Simulation summary

compound; symmetry; system; functional; result
IrB3; P63/mmc; Al substituting for B (6-fold site), 1 in 54; r2SCAN meta-GGA; "a 2.953 angstrom; c-axis length 9.195 angstrom; average nearest-neighbor distance at the 6-coordinate dopant site 2.082 angstrom; atomic volume change ΔΩ/Ω0 1.775 %"
C5Mo2Si2Ti; R3m, no. 160; Ta substituting for Ti (TaTi), substituted fraction x = 1/4; PET-MAD-S 1.6 (machine-learned potential); energy of substitution 0.6 eV